| formula | system | functional | remark | result |
|---|---|---|---|---|
| B impurity at the Σ9 (114)[1-10] symmetric tilt grain boundary in face-centered cubic Rh | Γ = 1/1.23 atoms/nm² | DFT-r2SCAN | only its sign was checked against measurements; the fracture surfaces are metastable; the host has moments that may be an artifact | Δ(2γ_int) per solute atom in the Rice-Wang model, solute at its most stable site on either fracture surface (negative = embrittling) -0.63 eV; Δ(2γ_int), solute at its most stable site on either fracture surface -0.08 J/m^2 |
| O2_ads → 2 O_ads on Ru(0001) (preadsorbed Cp, 1.3 nm⁻²) | cell cross-section 1.59 nm^2 | r2SCAN+rVV10//rev-vdW-DF2 | the same calculation in rev-vdW-DF2 missed its lab check on clean surfaces' barriers | reverse activation energy relative to the separately adsorbed products 4.02 eV |
| CF* → C* + F* on Ir(111) | - | harmonic transition-state theory on rev-vdW-DF2 | this method missed its lab check on barriers | decadic logarithm of the forward rate coefficient in s⁻¹ at 200 °C -3.4; decadic logarithm of the forward rate coefficient in s⁻¹ at 300 °C -0.5; decadic logarithm of the forward rate coefficient in s⁻¹ at 400 °C 1.5; lg(k_rev/s⁻¹) at 300 °C, site-normalised, unit coverages 4.2 |
| tetragonal (P42/nmc) HfO2 with Al on 6.25% of the cation sites and V on 6.25% of the cation sites | stress-free, one quasi-random Hf28Al2V2O64 cell | r2SCAN+rVV10 | the tetragonal cell is distorted, and is tetragonal only on average | unit-cell volume per cation site 32.88 Å³ |
| interstitial N at the coincidence interface of tetragonal MoSi2(110) with two sheets of graphene | 1 solute per 0.71 nm², 4:13 surface-cell coincidence, twist 13.9°, graphene strain 2.1% and 1.8% | r2SCAN+rVV10 | the same calculation in r2SCAN missed its lab check; an idealized interface, with no sites tried inside the graphene | free-surface minus interface segregation energy per solute atom (Rice-Wang, negative = embrittling), with the solute on the MoSi2 fracture surface -0.18 eV; change in ideal work of separation per unit area on solute segregation, solute remaining on the MoSi2 surface -0.04 J/m^2 |
| adsorbate-free GaAs(110) | etch step HBr(g) → Br (on 1 Ga) + H (on 1 As) (HBr splitting its H-Br bond, starting over Ga and As), supercell cross-section 1.35 nm² | r2SCAN+rVV10 | not checked against measurements | binding energy of the reactant to the surface (negative if bound) -0.39 eV; ΔE (separated reactants → product) -1.24 eV; energy of the same dissociation (from the separated reactants to its lowest product found, which may be bonded otherwise than in the equation) -1.45 eV |
| polar orthorhombic (Pca21) ZrO2 with Sr on 3.12% of the cation sites and compensating vacancies on 1.56% of the O sites | (111) film at -1% biaxial strain, one quasi-random Zr31SrO63 cell | r2SCAN+rVV10 | not checked against measurements | calculated VBM–CBM gap (counting any defect levels) 3.97 eV |
| gas-phase ion-pair formation e⁻ + CuCp(OH) → Cu(OH)⁻ + Cp⁺ + e⁻ | - | B2GP-PLYP-D3(BJ)//ωB97X-D3(BJ) | not checked against measurements; the double hybrid and the other functionals disagree | 0 K thermochemical limit for the reaction 8.65 eV |